{"compound": "BaSnS2", "space_group": "P2_1/c, No. 14", "system": "(001)-oriented surface, S-terminated, with Sn beneath, from the bulk band edges", "method": "hybrid DFT (HSE06)", "ionization potential (IP) [eV]": 4.6}